First-principles data

RuIr₃Ni₂Si₃ (P3m1, No. 156) by r²SCAN+rVV10 -> D(E) averaged from about 0.2 eV below to about 0.2 eV above EF 0.646 states/eV per atom